Compound & Space group & System & Functional & Remark & Result \\
\hline
the reaction AlCl3* → AlCl2* + Cl* on Al/Ir-terminated IrAl(110) precovered with 15.6 Ir per nm² & - & 1.02 nm² cell & harmonic transition-state theory on RPBE//rev-vdW-DF2 & may be too fast, as any rise to the separated fragments isn't counted & log10 of the reaction probability per collision from the gas (300 °C) 0.0 \\
Aurivillius-phase strontium bismuth tantalate & Cmc2$_1$ & Co$_{\mathrm{i}}$ & HSE06 hybrid DFT & a lower state may be missing; a further charge may be stable; this method missed its lab check & highest stable charge 5 e; lowest stable charge 0.00 e \\
polar o-phase (Pca21) Hf$_{0.5}$Zr$_{0.5}$O$_2$ (001) film with 6 layers of metal ions and vacuum on both sides & - & H$_2$O coverage of 1 per 26 Å² on each side, polar axis along [001], Hf and Zr on alternating planes, faces identified by the as-cut polarization & r²SCAN+rVV10 & not checked against measurements; the film left that phase as it relaxed, and what it became depends on the search & excess energy per surface area (mean of both faces, relative to the crystal and free H2O at 0 K) 0.649 J/m² \\
the second transition state in the aqueous cleavage of the Hf-O bond of Hf(OSiH3)2(OH)-OSiH3 (a cluster model of a silicate of Hf) by F⁻ & - & 3 further explicit waters, etchant at 1 mol/L, a path on which the metal first binds the new group; at this point: 2 H transfers & B3LYP-D4/C-PCM & - & Hf-O distance (bond to the leaving group) 2.243 Å; magnitude of the imaginary frequency 1096 cm-1 \\
aqueous SiF$_3$-OSi(OH)$_3$ + HF reaction (Si–O cleavage, SiO$_2$ cluster model) & - & microsolvated with 1 extra H2O, 1 mol·L⁻¹ etchant, associative (via adduct) & r²SCAN-D4/SMD//B3LYP-D4 & this method missed its lab check & Gibbs energy of the reactant complex relative to the separated reactants (25 °C) 18.2 kJ/mol; Gibbs energy of the first transition state relative to the separated reactants (Si-F forms and H transfer, 25 °C) 25.3 kJ/mol; Gibbs energy of the first intermediate relative to the separated reactants (adduct, 25 °C) 16.0 kJ/mol; Gibbs energy of the second transition state relative to the separated reactants (H transfer, 25 °C) 17.6 kJ/mol; Gibbs energy of the product complex relative to the separated reactants (25 °C) 23.3 kJ/mol \\
cyclo[C(CH$_2$CH$_3$)CH$_2$CH$_2$CH$_2$CH]_ads → cyclo[C(CH$_2$CH$_3$)CH$_2$CH$_2$CHCH]_ads + H_ads at the Al/Ru-terminated RuAl(110) surface & - & - & rev-vdW-DF2 & not checked against measurements & reaction energy (each species adsorbed separately) -0.41 eV \\
the product complex of the gas-phase ligand exchange InF3 + SiH(CH3)3 → InHF2 + SiF(CH3)3 & - & singlet & ωB97M-V//ωB97X-D3(BJ) & not checked against measurements & enthalpy at 298 K relative to the separated reactants -211.6 kJ/mol \\
silicon interfacial diffusion at the coincidence-lattice interface of Cu(111) against Si$_3$N$_4$(0001) in its β phase & - & 9:1 heterointerface supercell, azimuthal angle 0°, misfit strain of -0.3% and -0.3% accommodated in Si$_3$N$_4$ & RPBE & the same calculation in r2SCAN missed its lab check; an idealized interface; may depend on the cell's width & activation energy in the easiest direction minus the bulk's 0.10 eV; activation energy in the easiest direction minus the bulk's, plus the segregation energy -0.23 eV \\
Si(100)-(2×1) surface with all dimers doubly occupied by F (one per dimer atom) & - & one impact of a neutral 50 eV Ar atom, θ = 0°, impact point 0.1 Å from the uppermost Si atom, impact parameter 0.59 Å to an F at +1.5 Å and 0.10 Å to an Si at 0 Å relative to the top, T$_s$ = 0 K, depth positive below the highest host atom, negative above & r²SCAN molecular dynamics & one trajectory, not a mean & kinetic energy of the projectile (at 25.8 fs) 15.13 eV; kinetic energy of the projectile (at 34.4 fs) 8.53 eV; kinetic energy of the projectile (at 73.3 fs) 0.84 eV; kinetic energy of the projectile (at 114.2 fs) 0.32 eV; kinetic energy of the projectile (at 149.9 fs) 0.94 eV; kinetic energy of the projectile (at 203.9 fs) 1.13 eV \\
Si$_2$Cl$_6$ adsorbed on the Ni/Si-terminated (111) surface of NiSi precovered with Ni at 7.8 nm⁻² & - & surface cell area 1.16 nm² & rev-vdW-DF2 & this method missed its lab check on clean surfaces; an adsorbed state may be short-lived & adsorption energy (negative if bound) -1.12 eV \\
Ti (titanium) & P6$_3$/mmc & free-standing (0001) slab, 1.86 nm thick,, 8 atomic layers thick, [11-20] transport direction, T = 300 K & RPBE on rescaled r²SCAN geometries & not checked against measurements; functionals differ widely on its moments & ballistic conductance per width (Fermi level shifted by -0.2 eV) 14.6 G₀/nm; ballistic conductance per width (Fermi level shifted by -0.1 eV) 13.2 G₀/nm; ballistic conductance per width (Fermi level shifted by +0.1 eV) 18.8 G₀/nm; ballistic conductance per width (Fermi level shifted by +0.2 eV) 24.5 G₀/nm \\
Ti occupying Ni sites at a symmetric tilt boundary in CsCl-type NiAl (Σ = 5, boundary plane (210), tilt axis [001]) & - & areal solute density 5.45 atoms/nm² & LAK + Landauer transport & the same calculation in r2SCAN missed its lab check on pure metals' clean boundaries; the solute changed the boundary's structure; may not be converged & specific resistance added to the clean boundary's 0.239 fΩ m²; specific resistance 1.09 fΩ m²; mean electron reflection probability 52.5 %; Landauer conductance per area 0.4816 ×10¹⁵ S/m² \\